the first-order saddle point on the gas-phase protolysis pathway from SnClF + HF to SnF₂ + HCl (singlet path) was studied in ωB97X-D3(BJ), where its length of the Sn-Cl bond being cleaved equals 2.74 angstrom, its Sn–Cl Mayer BO (bond being broken) equals 0.42, its length of the H-F bond being cleaved equals 1.36 angstrom, its H–F Mayer BO (bond being broken) equals 0.24, its r(Sn–F) for the bond being formed equals 2.08 angstrom and its MBO of the forming Sn–F bond equals 0.53.